First-principles data

| compound | symmetry | system | functional | result |
|---|---|---|---|---|
| WMoRuNi | Pmm2 | titanium substituting for molybdenum (Ti_Mo), 1 out of 8 | PBEsol | substitution energy -0.70 eV |
| WSTe | R3m | freestanding sheet, 1 layer thick | LDA | computed band gap 1.23 eV |
| Sr4PSbI2 | P2/m | - | PET-MAD-S 1.6 (machine-learned potential) | bulk modulus 27 GPa |
| Y5Ge3 | P63/mcm | scandium substituting for germanium (Sc_Ge), with 16.7% scandium | HSE06 | density of states within about 0.4 eV of the Fermi level 0.609 states/eV per atom |